Simulation summary

rhombohedral MgHfN2 (R-3m, #166) | DFT (r2SCAN) | elastic constant (C11): 471 GPa | elastic constant (C12): 99.2 GPa | elastic constant (C13): 65.5 GPa | elastic constant (C33): 384 GPa | elastic constant (C44): 107 GPa | elastic constant (C14): -35.1 GPa
cubic Y4SnBi3 (Pm-3m, #221) | r2SCAN+rVV10 | elastic constant (C11): 144 GPa | elastic constant (C12): 18.2 GPa | elastic constant (C44): 17.9 GPa
monoclinic Sr2CuIn3 (Cm, #8) | DFT (r2SCAN) | elastic constant (C44): 31.4 GPa | elastic constant (C55): 19.3 GPa | elastic constant (C66): 27.7 GPa | elastic constant (C15): -2.0 GPa | elastic constant (C25): 6.5 GPa | elastic constant (C35): -3.2 GPa
α-cobalt sulfate | r2SCAN+U | elastic constant (C11): 218 GPa | elastic constant (C12): 59.0 GPa | elastic constant (C13): 70.3 GPa | elastic constant (C22): 131 GPa | elastic constant (C23): 37.1 GPa | elastic constant (C33): 109 GPa
monoclinic VSe4 (C2/c, #15) | r2SCAN+rVV10 | elastic constant (C46): -3.0 GPa
cubic MnGaCr4S8 (F-43m, #216) | DFT (r2SCAN) | elastic constant (C11): 125 GPa | elastic constant (C12): 64.5 GPa | elastic constant (C44): 46.8 GPa
LaMgMnGe2 (I-4m2) | DFT (r2SCAN) | elastic constant (C11): 140 GPa | elastic constant (C12): 36.6 GPa | elastic constant (C13): 42.6 GPa | elastic constant (C33): 126 GPa | elastic constant (C44): 58.8 GPa | elastic constant (C66): 58.7 GPa
monoclinic potassium tetrachlorocobaltate (K2CoCl4) (P21/c, #14) | r2SCAN+U+rVV10 | elastic constant (C46): -1.2 GPa
rhombohedral CaBi2Al2O7 (R32, #155) | DFT (r2SCAN) | elastic constant (C11): 124 GPa | elastic constant (C12): 74.0 GPa | elastic constant (C13): 21.5 GPa | elastic constant (C33): 114 GPa | elastic constant (C44): 19.6 GPa | elastic constant (C14): 1.4 GPa
monoclinic RhTiRuSe4 (Cm, #8) | DFT (r2SCAN) | elastic constant (C44): 50.3 GPa | elastic constant (C55): 50.8 GPa | elastic constant (C66): 46.0 GPa | elastic constant (C15): -10.4 GPa | elastic constant (C25): 23.1 GPa | elastic constant (C35): 18.9 GPa
triclinic NH4Li(NH3)4PNH2S3·NH3 (P-1, #2) | r2SCAN+rVV10 | elastic constant (C24): -1.1 GPa | elastic constant (C25): -0.1 GPa | elastic constant (C26): -1.8 GPa | elastic constant (C34): 1.6 GPa | elastic constant (C35): -2.5 GPa | elastic constant (C36): -1.3 GPa
AlVMoO6 (P42nm) | r2SCAN+U | elastic constant (C11): 355 GPa | elastic constant (C12): 214 GPa | elastic constant (C13): 176 GPa | elastic constant (C33): 416 GPa | elastic constant (C44): 148 GPa | elastic constant (C66): 233 GPa